[r²SCAN+D3(BJ)] ordered As0.5P1.5Bi (space group Cm) (remark: doubtful: the cell and its end members may not have kept one structure): mixing enthalpy with respect to Cm AsP5 and Cm AsBi5 = 82.23 meV atom⁻¹
[DFT-LDA] ordered As0.5P0.5Bi2 (space group Cm) (remark: doubtful: the cell and its end members may not have kept one structure): mixing enthalpy with respect to Cm AsP5 and Cm AsBi5 = 50.54 meV atom⁻¹